Simulation summary

## CaAgGa4 (space group C2/m)
DFT-PBEsol results
volume per atom: 19.3 Å³/atom

## Si7C3 (space group Cm), Sb substituting for Si (site 4 of 7), 1 in 21
r²SCAN+D3(BJ)-ATM results
density of states N(E) averaged over approximately E<sub>F</sub> ± 0.4 eV: 0.115 states/eV per atom

## Ta<sub>2</sub>WN<sub>3</sub> (space group P-6m2, No. 187), (11-20) face, t<sub>film</sub> = 7.3 Å
r²SCAN+SOC results
workfunction: 4.70 eV

## ScNbAs (space group P4/nmm)
r²SCAN-L results
density of states N(E) averaged over approximately E<sub>F</sub> ± 0.4 eV: 0.646 states/eV per atom

## WMoVSe<sub>6</sub>, neutral molybdenum antisite on the selenium site (Mo<sub>Se</sub>) (next to 2 Mo and 1 W) in a sheet, simulation box of 27 atoms
BEEF-vdW results
remark: doubtful
ionization energy: 4.94 eV

## LaTiSb<sub>2</sub> (space group P4/nmm, No. 129), (101) face, t<sub>film</sub> = 11.9 Å
DFT (r2SCAN) results
workfunction: 4.06 eV

## Ba<sub>2</sub>HfSe<sub>4</sub> (space group I4/mmm, No. 139)
BEEF-vdW results
direction-averaged hole mass m<sub>h</sub> (harmonic mean): 0.772 m0

## La3NiCu3 (space group P-1), Pt substituting for Cu (next to 2 Cu), 1 in 12
r²SCAN+SOC results
density of states N(E) averaged over approximately E<sub>F</sub> ± 0.4 eV: 0.712 states/eV per atom

## ZrInAl<sub>2</sub> (space group I-4m2, No. 119)
v2-sregTM results
density of states N(E) averaged over approximately E<sub>F</sub> ± 0.4 eV: 0.356 states/eV per atom

## Ca<sub>2</sub>MgZn<sub>4</sub>Ge<sub>3</sub> (space group P-4m2, No. 115), silver on the magnesium site (Ag<sub>Mg</sub>), on 1 of 4 sublattice sites
PET-MAD-S 1.6 (machine-learned potential) results
substitutional energy: 0.12 eV

## BaPdSn<sub>3</sub> (space group I4mm, No. 107), neutral palladium antisite on the tin site (Pd<sub>Sn</sub>) (8-fold site), simulation box of 25 atoms
r²SCAN+D3(BJ) results
density of states N(E) averaged over approximately E<sub>F</sub> ± 0.4 eV: 0.389 states/eV per atom

## MgYAl (space group P-62m, No. 189), (10-10) face, t<sub>film</sub> = 19.0 Å
DFT-PBEsol results
workfunction: 3.32 eV

## Sn<sub>2</sub>Ge<sub>5</sub>Si<sub>5</sub> (space group P-4m2, No. 115), antimony on the tin site (Sb<sub>Sn</sub>), on 1 of 4 sublattice sites
DFT-PBEsol results
computed largest energy gap near the Fermi level: 0.256 eV
computed HOMO-LUMO gap: 0.000 eV

## Cd<sub>2</sub>Al<sub>8</sub>As<sub>7</sub>PS<sub>2</sub> (space group Pm, No. 6)
PET-OMAD-S (machine-learned potential) results
polycrystalline transverse sound velocity: 2.901 km/s
Debye temperature from elastic wave velocities: 339.4 K

## Ti<sub>2</sub>TaSi<sub>2</sub> (space group P4/mbm, No. 127)
PET-MAD-S 1.6 (machine-learned potential) results
single-crystal elastic constant C44: 110.2 GPa
Poisson's ratio (Hill): 0.209
longitudinal sound velocity v<sub>l</sub> (polycrystalline): 6.258 km/s
polycrystalline transverse sound velocity: 3.794 km/s
Debye temperature from elastic wave velocities: 504.0 K

## NiAu<sub>2</sub>In (space group I4/mmm, No. 139), (100) face, t<sub>film</sub> = 6.1 Å
DFT (LDA) results
remark: doubtful: it includes the strain energy of another functional's geometry
surface energy per unit area: 1.60 J m⁻²